{"formula": "oxygen vacancy with incorporated hydrogen near the interface between amorphous HfO2 and the amorphous SiO2 beneath it", "case": "within non-crystalline SiO2, 0.8 Å from interface no. 1", "xc": "DFT-r2SCAN", "remark": "one site in one model; a metastable level in HSE06; the same calculation in HSE06 missed its lab check", "ε(+1/0) − E_VBM, a-HfO2 [eV]": 3.73}